First-principles data

With DFT-r2SCAN, we obtain for Au$_3$Na$_2$KP$_2$ [#166] ([1$\bar{1}$00]–[0001] shear strain: +3%) a lowest zone-centre optic mode frequency (negative when imaginary) of 27.71 cm^-1. With DFT-HSE06, we obtain for ZnMgGe$_2$As$_4$ [#7] a unit cell dimension a of 6.669 Å, a cell length b of 6.977 Å, a cell parameter along the c axis of 10.55 Å, a density ρ of 4.662 g/cm3, an average distance from each atom to its closest neighbor of 2.454 Å and a lattice angle β of the conventional cell of 129.1 °. With rVV10, we obtain for Zr$_2$S$_3$Te [#156] ((0001) biaxial strain, ε = -0.5%) (remark: without LO-TO splitting) a highest phonon wavenumber at q = 0 (without LO–TO splitting) of 318 cm^-1. With rVV10, we obtain for VMoTe$_4$ [#187] (-4.5% uniaxial deformation along [1$\bar{1}$00]) (remark: without LO-TO splitting) a highest phonon wavenumber at q = 0 (without LO–TO splitting) of 285 cm^-1.